Calculations on YBiHf2O7 (Cc) with DFT (r2SCAN) yield a volume of 14.0 Å³ per atom.
Calculations on monoclinic LiVO3 (C2/c) with DFT (r2SCAN) yield a volume of 11.6 Å³ per atom.